monoclinic HfO2, Cd atom occupying a Hf lattice site, 25% Cd / PBEsol+SOC / net spin magnetization integrated over the cell: 1.997 μ_B / largest on-site spin moment: 0.417 μ_B / maximum on-site orbital magnetic moment (absolute value): 0.011 μ_B
chalcopyrite AgInSe2 (space group #122), Co atom occupying an In lattice site, 1 in 8 / PBEsol / net spin magnetization integrated over the cell: 2.001 μ_B / largest on-site spin moment: 1.648 μ_B
In4GaAl3P8 (indium gallium aluminum phosphide) (space group #8), neutral In monovacancy (site 3 of 3), 32-atom cell / BEEF-vdW (remark: doubtful: the moment doesn't fit the electron count, so bands are partly filled on this k-mesh) / net spin magnetization integrated over the cell: 0.701 μ_B / largest on-site spin moment: 0.057 μ_B
AgNb3O8 (silver niobium oxide) (space group #8), P atom occupying an O lattice site (site 7 of 8), 1 in 24 / r2SCAN / net spin magnetization integrated over the cell: 1 μ_B / largest on-site spin moment: 0.270 μ_B
Al2In4NP5 (space group #6), Si atom occupying a P lattice site (site 4 of 5), 1 in 10 / vdW-DF-cx (remark: doubtful: the moment doesn't fit the electron count, so bands are partly filled on this k-mesh) / net spin magnetization integrated over the cell: 0.629 μ_B / largest on-site spin moment: 0.197 μ_B
FeGa3 (space group P42/mnm), Nb substituting for Fe, 1 in 8 / BEEF-vdW (remark: doubtful: the moment doesn't fit the electron count, so bands are partly filled on this k-mesh) / net spin magnetization integrated over the cell: 0.799 μ_B / largest on-site spin moment: 0.519 μ_B
kusachiite (Bi2CuO4), Mo atom occupying a Bi lattice site, 1 in 8 / r2SCAN (remark: not the ground state) / net spin magnetization integrated over the cell: 1 μ_B / largest on-site spin moment: 0.415 μ_B
cubic pyrochlore Ca2O7Ta2, Ni atom occupying a Ca lattice site, 1 in 8 / PBEsol+U / net spin magnetization integrated over the cell: 2 μ_B / largest on-site spin moment: 1.793 μ_B
V5S8 (space group C2/m), Cr substituting for V (site 3 of 3), 1 in 10 / HSE06 (remark: doubtful) / net spin magnetization integrated over the cell: 6.33 μ_B / largest on-site spin moment: 2.767 μ_B
ClNaO3 (space group #198), Mg atom occupying a Na lattice site, 1 in 8 / r²SCAN+D4 / net spin magnetization integrated over the cell: 1 μ_B / largest on-site spin moment: 0.082 μ_B
Al3As3GaP (space group #156), neutral Al monovacancy (next to 4 As), 32-atom cell / PBEsol+D3 / net spin magnetization integrated over the cell: 1.096 μ_B / largest on-site spin moment: 0.159 μ_B
Cu2SnCl6 (copper tin chloride), neutral Sn monovacancy in a sheet, 36-atom cell / r2SCAN / net spin magnetization integrated over the cell: 4 μ_B / largest on-site spin moment: 0.427 μ_B